First-principles data

Q: What does r²SCAN+rVV10 give for the reaction Hf(MeCp)2Me2 → C14H19Hf* + H* (by C-H scission; Hf(MeCp)2Me2 = dimethylbis(methylcyclopentadienyl)hafnium) at a full inhibitor layer of (dimethylamino)trimethylsilane (bound by SiMe3(NMe2) → SiC5H14N* + ½ H2; 2.0 per nm²), less one molecule per cell, on W (110), bare (lateral cell area: 1.48 nm²) (remark: other bonds change too)?
A: The atoms-in-molecules (AIM) charge of the reacting C atom at the transition state is -0.46 e and the atoms-in-molecules (AIM) charge of the reacting H atom at the transition state is -0.14 e.

Q: What does r²SCAN+rVV10 give for the reaction Ru(tmm)(CO)3 → Ru(tmm)(CO)2* + CO* (Ru(tmm)(CO)3 = tricarbonyl(trimethylenemethane)ruthenium) at a full inhibitor layer of 1-hexene (bound by BuCHCH2 → C6H11* + ½ H2; 4.4 per nm²), less one molecule per cell, on Ru (0001), bare (lateral cell area: 1.57 nm²) (remark: other bonds change too; the inhibitors move aside, over an unknown barrier)?
A: The atoms-in-molecules (AIM) charge of the reacting C atom at the transition state is 0.58 e.